Compound, Symmetry, Functional, Result
monoclinic Mg₆SSe₅, "Cm, No. 8", r²SCAN, density 3.101 g/cm³; mean distance to the nearest neighbour 2.521 Å; lattice constant a 7.214 Å; lattice constant b 12.50 Å; lattice constant c 7.214 Å; β of the conventional cell 109.4 °
Na2Sb2S3Se, Imm2, GGA-PBE, density 4.134 g/cm³; mean distance to the nearest neighbour 2.762 Å; lattice constant a 5.617 Å; lattice constant b 5.673 Å; lattice constant c 11.71 Å; mean distance from Sb to its 6 nearest neighbours 2.809 Å
orthorhombic AuAgIn₂, "Pmma, No. 51", GGA-PBEsol, density 10.13 g/cm³; mean distance to the nearest neighbour 2.822 Å; lattice constant a 5.640 Å; lattice constant b 4.421 Å; lattice constant c 7.029 Å; mean distance from In to its 6 nearest neighbours 2.829 Å
orthorhombic Ti₂AlSb, "Pmmm, No. 47", GGA-PBE, density 5.701 g/cm³; mean distance to the nearest neighbour 2.853 Å; lattice constant a 3.945 Å; lattice constant b 4.124 Å; lattice constant c 4.377 Å; mean distance from Sb to its 12 nearest neighbours 2.936 Å